| Compound | Space group | System | Theory | Remark | Result | lab value |
|---|---|---|---|---|---|---|
| Pt₂S₂SeTe | #6 | Sb_Te, 1 in 8 | PBE | doubtful: it includes the strain energy of another functional's geometry | substitution energy 0.1 eV | - |
| (111) gold surface | #229 | 4.8 Å film | LDA | doubtful: it includes the strain energy of another functional's geometry | γ_surf 1.9 J/m2 | Au (Fm-3m): mean surface energy = 1.4 J/m² (solid-vapor) |
| LaYO3 | - | (010) film, about 8 Å thick (on the ordered crystal's own axes), with Sc for the outermost La | r2SCAN | - | ionisation energy 5.1 eV | - |
| SnO | - | In substituting for Sn in a sheet, 25% In | MS2 | doubtful | electronic DOS in a window of about ±0.4 eV centered on the Fermi energy 0.355 states/eV per atom | - |
| (001) O₅Sc₂Sn surface | #63 | 10.4 Å film | PBEsol | - | ionisation energy 5.4 eV | - |
| CeCo₂Si₂ | #139 | neutral V_Si, 25-atom cell, from the pure elements | MACE-MPA-0 (machine-learned potential) | - | formation energy 3.3 eV | - |
| Mo₂S₃Se | #6 | free-standing 2D crystal, 4 layers | r²SCAN+D3(BJ) | - | cleavage energy 0.5 J/m2 | - |
| cubic Laves phase Cr₂Nb | - | neutral Cr_Nb, 24-atom cell | PBE | - | average nearest-neighbor outward relaxation at the defect site -0.026 Å; maximum atomic displacement in the host lattice 0.049 Å | - |
| F₄MnZn | #65 | - | PBE | - | lattice constant a 6.872 Å; cell parameter along the b axis 6.919 Å; unit-cell edge length c 3.256 Å | - |
| BiSb₃SeTe₅ | #8 | - | PBE0 | - | computed bandgap energy 0.7 eV | - |
| PtSeTe | P3m1 | Br substituting for Se, 1 in 9 | MACE-MPA-0 (machine-learned potential) | doubtful: it includes the strain energy of another functional's geometry | substitution energy 0.2 eV | - |
| Cs₃O₈ScV₂ | #164 | neutral Va_Cs (12-fold site), 28-atom cell, from the pure elements | PBE | - | formation energy 4.1 eV | - |